Task: estimate the PW91 result for Pd3BiSbSe2 in C2/m (remark: doubtful: it includes the strain energy of another functional's geometry).
Answer: mixing energy relative to Pd3Bi2Se2 and Pd3Sb2Se2 in the C2/m structure -15.11 meV atom⁻¹

Task: estimate the r2SCAN result for Bi3Pd6SbSe4 in Cm, monoclinic (remark: doubtful: it includes the strain energy of another functional's geometry).
Answer: mixing energy relative to Pd3Bi2Se2 and Pd3Sb2Se2 in the C2/m structure -8.523 meV atom⁻¹